Simulation summary

LiLa2AuO2Se2 (P-4m2); RS-DDH; calculated minimum vertical band gap: 2.252 eV
ReMo2S3Se3 (P3m1); rev-vdW-DF2; formation energy per atom: -0.65 eV atom⁻¹
Ba2Cu4Sn2SeS5Te2 (P1); HLE16; calculated electronic band gap: 1.08 eV
CsScTe2 (Ama2); DFT (PBEsol); volume per atom: 47.6 Å3/atom